{"formula": "clean NiSi(010) (Pnma setting, b the shortest axis)", "case": "Cl atom (bonded to Sn, and to Ni of the surface) of intact adsorbed SnCl4, surface coverage 0.89 nm⁻²", "xc": "r2SCAN ΔSCF on r2SCAN+rVV10 geometries", "remark": "its lab check passed, but had no case like this; the thin slab distorts; the surface is metastable, as it has a lower form; partly dissociated, with a bond stretched by over 18%; at best metastable, as a reacted form is lower", "core-level Cl 2p3/2 binding energy (from the Fermi level, calibrated to one measured line) [eV]": 198.58}